DFT results

Ca center in 10-nm-thick Ga21In15N36 by VASP (HSE06 on PBE+U geometries) -> defect level above the VBM 0.4753 eV, classical barrier for electron capture 0.458 eV, log10 of the trap-assisted (SRH) recombination lifetime -4.24 s, internal quantum efficiency η_int at J = 1000 A·cm⁻² 48.1 %